First-principles data

Mo(110) with adsorbed ZnBr | optB88-vdW//rev-vdW-DF2 (remark: the same calculation in rev-vdW-DF2 missed its lab check) | formation energy referenced to solid Zn and gas-phase HBr and H₂ -2.21 eV
reaction Sc(acac)2* → Sc(acac)* + acac* on Al/Sc-terminated Al3Sc(111), acac: acetylacetonate | r2SCAN+rVV10//rev-vdW-DF2 (remark: the same calculation in rev-vdW-DF2 missed its lab check; an earlier saddle may be higher) | forward barrier Ea,fwd, referenced to the adsorbed reactant 0.83 eV